Task: estimate the PBEsol on HSE06 geometries result for N on O's site next to S on O's site in wurtzite ZnO (P63mc) (charge +2, spin 1/2, about C1 symmetry, nucleus: Zn with 2 O at 1.85 to 1.86 Å, 1 N at 2.07 Å and 1 S at 2.38 Å, 2.07 Å from the atom with the most spin) (remark: the isotropic part lacks core polarization).
Answer: a_iso(⁶⁷Zn) 4.05 MHz and Zn-67 anisotropic HFCC A_dip (A∥ = A_iso + 2A_dip) 5.45 MHz

Q: What does LAK ΔSCF on r²SCAN geometries give for a Ga atom (neighbours O at 1.89, 1.91, 1.94 and 1.99 Å; H at 1.67 Å; nearest metal Ga at 2.88 Å; 1.67 Å from the defect) at interstitial H (charge -1; as H on metal; nearest metals Ga at 1.7 Å, Zn at 1.7 Å, Zn at 2.7 Å, Ga at 3.3 Å and Ga at 3.3 Å) in a-InGaZnO4 (remark: not checked against measurements; a learned potential made the glass; usually not the lowest form at this charge; includes a lasting rearrangement of the glass; without the cell's charged background, about 0.2 eV higher per unit of positive charge)?
A: The Ga 2p core-level binding energy shift relative to the Ga average in the defect-free film is -0.03 eV.

Task: estimate the r2SCAN meta-GGA result for an O atom (bonded to 1 In and 2 Ga; 2.69 Å from the defect) at an O vacancy holding one H (charge +1; as H on metal; the missing O was bonded to 2 In and 2 Ga; nearest metals Ga at 1.8 Å, Ga at 2.1 Å, In at 2.5 Å, In at 2.6 Å and In at 3.6 Å) in amorphous multicomponent oxide with In, Ga and Zn cations in a mole ratio of 3:2:1 (remark: such values missed their lab check; a learned potential made the glass).
Answer: ¹⁷O quadrupolar coupling constant C_Q 4.26 MHz and asymmetry η_Q of the quadrupole coupling tensor 0.82

Q: What does detailed balance with unit sticking on rev-vdW-DF2 give for Al(CH3)I2 adsorbed on Al-terminated D023-ZrAl3(110) (remark: this method missed its lab check on binding energies; some starts fell apart, so it may be short-lived)?
A: The log10 of the desorption rate constant in s⁻¹ at 200 °C is -2.7, the log10 of the desorption rate constant in s⁻¹ at 300 °C is 0.9 and the log10 of the desorption rate constant in s⁻¹ at 400 °C is 3.3.

Q: What does LAK on r²SCAN geometries give for Mn-doped InGaZnO4 (R3m, 11.1% of In sites substituted, 1.4×10²¹ cm⁻³) (crystal with Ga and Zn in separate layers, periodic array of neutral dopants, at the undoped r2SCAN lattice, no spin-orbit coupling) (remark: not checked against measurements)?
A: The computed mean energy of the majority-spin Mn d level in the gap above the valence band edge is 0.98 eV, the computed bottom edge of the Mn d level (majority spin) in the gap relative to the VBM is 0.94 eV, the computed top of the majority-spin Mn d impurity band in the band gap, measured from the valence band maximum is 1.03 eV, the electron filling of the spin-majority Mn d-derived gap level is 100 % and the percentage of the majority-spin Mn d level in the gap residing on Mn is 54 %.

Q: What does r²SCAN+rVV10//rev-vdW-DF2 give for the reaction Cu(dmap)2* → Cu(CH3N(CH3)CH2C(CH3)O)(dmap)* + H* on Al-terminated θ-CuAl2(001) precovered with 16.4 H per nm² (1.83 nm² cell, dmap: 1-dimethylamino-2-propoxide) (remark: the same calculation in rev-vdW-DF2 missed its lab check on clean surfaces' barriers; the surface itself rearranges; a bond is so stretched that an adsorbate may be little more than its pieces; the layer rearranges into a higher form than its reference, and a lower one may exist; an adsorbed state may be short-lived; it may split as it lands; the saddle has no imaginary mode on a rigid slab; may include a further rebuilding of the surface)?
A: The forward barrier E_a,fwd, referenced to the adsorbed reactant is 2.05 eV.

Task: estimate the DFT (PBEsol) result for the band of the skeletal bend at Mo bonded to Cl, Ge and two O (one mode per cell) at the reacting site after the step Ge-H* + MoO2Cl2 → Ge-MoO2Cl* + HCl on Ge(111), with one H on each top Ge atom (1.2 nm² cell) (remark: the product may have lower forms).
Answer: harmonic wavenumber 323 cm-1

Task: estimate the HSE06 hybrid DFT result for the W interstitial in zinc-blende AsGa (charge +3, spin 3/2, about Td symmetry, nucleus: As with 4 Ga at 2.45 to 2.47 Å, 6.33 Å from the atom with the most spin, mean of 24 alike).
Answer: ⁷⁵As nuclear quadrupole coupling constant 13.2 MHz, asymmetry of the EFG tensor 0.55, net spin within the atom's Voronoi cell 0.002 electrons and atomic p spin population ρ_p (PAW sphere) 0.001 electrons

Task: estimate the HSE06-D3(BJ)//r²SCAN+rVV10 result for the reaction Zn* + F* + Hdmae(g) → Zn(dmae)* + HF(g) (dmae = 2-dimethylaminoethoxide) at a top Zn atom (originally bonded to 5 F) on ZnF2(110) (1.65 nm² cell) (remark: not checked against measurements).
Answer: reaction energy of the ligand's uptake -1.08 eV

Task: estimate the HSE06 on r²SCAN geometries result for 4H-SiC (P63mc) at a substitutional S doping level of 7.6×10²⁰/cm³ (1.56% of Si lattice sites) (periodic array of neutral dopants, site beside 4 C (hexagonal), at the undoped r2SCAN lattice, site symmetry m, no spin-orbit coupling) (remark: not checked against measurements).
Answer: computed band gap E_g of the undoped host 3.136 eV

Q: What does DFT (PBEsol) give for Sb substituting for Cu at the Σ9 (221)[1-10] symmetric tilt grain boundary in fcc Cu (one Sb atom per 0.39 nm² of boundary, pulled along its normal at 0 K with the lateral lattice held, 80-site bicrystal 5.1 Å across at its narrowest with boundaries 12 Å apart, strain counted from the clean bicrystal's length, tension positive) (remark: not fully relaxed)?
A: The normal stress at 24% strain is 9.2 GPa.

Task: estimate the optB88-vdW//rev-vdW-DF2 result for the dissociation of adsorbed Ir(CH2CHCH2)3 to adsorbed Ir(CH2CHCH2)2 and CH2CHCH2 on the Ir(111) surface with CH3C preadsorbed at a coverage of 3.7 nm⁻² (1.61 nm² cell) (remark: the same calculation in rev-vdW-DF2 missed its lab check on clean surfaces' barriers).
Answer: forward barrier E_a,fwd, referenced to the adsorbed reactant 1.15 eV, activation barrier for the back reaction starting from separately adsorbed products 3.75 eV and E_TS relative to the gas-phase reactant 0.25 eV

Task: estimate the HSE06 hybrid DFT result for a substitutional fluorine impurity (F_O) in amorphous In-Ga-Zn-O of composition In:Ga:Zn = 4:2:3 (at an O site originally bonded to Zn at 1.94 Å, In at 2.12 Å, In at 2.24 Å, In at 2.28 Å) (remark: a learned potential made the glass; not checked against measurements; one site in one model).
Answer: Fermi level, counted upwards from the conduction band minimum, at which the ion takes two electrons and parts into a neutral O vacancy and a distant ion (charge +1) 0.50 eV

Q: What does r²SCAN with semicore states give for an O atom (bonded to 3 In and 1 Zn at 1.96 to 2.36 Å) in amorphous multicomponent oxide with In, Ga and Zn cations in a mole ratio of 3:1:1 (defect-free, quenched sample 5) (remark: such values missed their lab check; a learned potential made the glass)?
A: The ¹⁷O quadrupolar coupling constant C_Q is -2.21 MHz.

Task: estimate the PBE0-D3(BJ)/SMD//B3LYP-D4 with 12 explicit outer waters result for the reaction [Co(C2H8N2)(H2O)4]³⁺ + C2H8N2 ⇌ [Co(C2H8N2)2(H2O)2]³⁺ + 2 H2O in aqueous solution (ligand, in any protonation state: ethylenediamine) (remark: the same calculation in ωB97M-V/SMD missed its lab check; the method's mean absolute error on like measurements is 3.3 log units; a structure keeps a stray imaginary mode).
Answer: common logarithm of the equilibrium binding constant at 25 °C 19.9

Q: What does PBEsol (partly with r²SCAN force constants) + T-matrix and Boltzmann transport give for S on a lattice site in diamond cubic Si (neutral, 1e20 defects/cm³) (remark: the same calculation in r2SCAN missed its lab check; rough, as its electronic state depends on the k-points; the force constants are rough; sensitive to a small gap between the defect's levels)?
A: The mode-averaged phonon-defect scattering rate at ν = 1 THz is 0.95 ns⁻¹, the mode-averaged phonon-defect scattering rate at ν = 1.5 THz is 6.4 ns⁻¹, the mode-averaged phonon-defect scattering rate at ν = 2 THz is 34 ns⁻¹, the mode-averaged phonon-defect scattering rate at ν = 3 THz is 190 ns⁻¹, the mode-averaged phonon-defect scattering rate at ν = 4 THz is 100 ns⁻¹ and the mode-averaged phonon-defect scattering rate at ν = 6 THz is 120 ns⁻¹.